Calculated properties

TiW3N4 (1 0 0) in Pm-3m, outermost layer W2N2, subsurface TiWN2 by r²SCAN → E_vac − E_F 3.42 eV
Y2Pd2In (1 1 0) in P4/mbm, outermost layer Pd, subsurface Y2Pd2 by r²SCAN → E_vac − E_F 3.98 eV
SrAu2Ge2 (1 0 1) in I4/mmm, outermost layer Au, subsurface Ge by r²SCAN → E_vac − E_F 4.79 eV
NiNb3S6 (0001) in P6_322, outermost layer Ni, subsurface 3 S by r²SCAN → E_vac − E_F 4.10 eV
YMgAg (11-21) in P-62m, outermost layer half a plane of MgAg, subsurface 2 Ag by r²SCAN → E_vac − E_F 3.54 eV
Mg2Cu (0 0 1) in Fddd, outermost layer half a plane of Mg, subsurface Mg by r²SCAN → E_vac − E_F 3.62 eV
Mn5GeB2 (1 1 0) in I4/mcm, outermost layer half a plane of B, subsurface Mn4B2 by r²SCAN → E_vac − E_F 4.30 eV
NbRh in Pmma, (100) surface, ending in NbRh over NbRh by r²SCAN → E_vac − E_F 4.23 eV